DFT results

Within r2SCAN+U, Al2PuAmO6 (space group I-42m) is found to have an Al 3p contribution to N(E_F) in states per eV per Al atom of 0.00, a Pu 6d contribution to N(E_F) in states per eV per Pu atom of 0.011, a Pu 5f contribution to N(E_F) in states per eV per Pu atom of 0.39, an Am 6d contribution to N(E_F) in states per eV per Am atom of 0.022, an Am 5f contribution to N(E_F) in states per eV per Am atom of 1.19 and an O 2p contribution to N(E_F) in states per eV per O atom of 0.028.
Within r2SCAN meta-GGA, the Ca-Cu-Au-Sn compound Ca₂CuAu₃Sn₄ (space group P4̄m2, No. 115) is found to have a Ca 3d contribution to N(E_F) in states per eV per Ca atom of 0.27, a Cu 3d contribution to N(E_F) in states per eV per Cu atom of 0.13, an Au 5d contribution to N(E_F) in states per eV per Au atom of 0.094, a Sn 5s contribution to N(E_F) in states per eV per Sn atom of 0.061 and a Sn 5p contribution to N(E_F) in states per eV per Sn atom of 0.48.